{"formula": "GeNi₃", "sg": "I4/mmm, No. 139", "xc": "DFT-r2SCAN", "principal component of the electric field gradient at the germanium site [×10²¹ V/m²]": -0.64, "asymmetry parameter of the electric field gradient at Ge": 0.00, "size of the Ge NMR quadrupolar coupling CQ [MHz]": 3.05, "Ge NQR frequency ν_NQR (highest line) [MHz]": 0.509}
{"formula": "HgNi₂S₃", "sg": "P3̄m1, No. 164", "xc": "DFT-r2SCAN", "principal component of the electric field gradient at the sulfur site [×10²¹ V/m²]": -3.78, "asymmetry parameter of the electric field gradient at S": 0.41, "size of the S NMR quadrupolar coupling CQ [MHz]": 6.34, "S NQR frequency ν_NQR (highest line) [MHz]": 3.26}
{"formula": "Th(AsO4)Cl", "sg": "C2/m", "xc": "DFT-r2SCAN", "principal component of the electric field gradient at the thorium site [×10²¹ V/m²]": 5.81, "asymmetry parameter of the electric field gradient at Th": 0.24, "size of the Th NMR quadrupolar coupling CQ [MHz]": 437, "Th NQR frequency ν_NQR (highest line) [MHz]": 130, "principal component of the electric field gradient at the arsenic site [×10²¹ V/m²]": 6.13, "asymmetry parameter of the electric field gradient at As": 0.53}
{"formula": "CClNa₃O₃", "sg": "R3̄c, No. 167", "xc": "DFT-r2SCAN", "principal component of the electric field gradient at the oxygen site [×10²¹ V/m²]": 12.3, "asymmetry parameter of the electric field gradient at O": 0.94, "size of the O NMR quadrupolar coupling CQ [MHz]": 7.62, "O NQR frequency ν_NQR (highest line) [MHz]": 2.04, "principal component of the electric field gradient at the chlorine site [×10²¹ V/m²]": -3.08, "asymmetry parameter of the electric field gradient at Cl": 0.00}